Calculated properties

formula  system  method  length of the newly formed Hf–N bond in the product [Å]
monoclinic HfO2(-111) bearing 2.3 terminal OH and 2.3 bridging OH per nm² (hydroxylated)  reaction OH* + N2H4 → NHNH2* + H2O (surface group's replacement), computational cell spanning 1.31 nm^2  r²SCAN+rVV10  2.18